Calculated properties

monoclinic HfO2 (P21/c), Y on Hf's site next to a vacancy of O / r2SCAN meta-GGA / binding energy of the complex ((Y_Hf–V_O) (q = +1) from Y_Hf (q = -1) + V_O (q = +2), positive = bound): 0.76 eV / binding energy of the complex ((Y_Hf–V_O) (q = 0) from Y_Hf (q = -1) + V_O (q = +1), positive = bound): 0.54 eV / binding energy of the complex ((Y_Hf–V_O) (q = -1) from Y_Hf (q = -1) + V_O (q = 0), positive = bound): 0.06 eV / binding energy of the complex ((Y_Hf–V_O) (q = -2) from Y_Hf (q = -1) + V_O (q = -1), positive = bound): -0.19 eV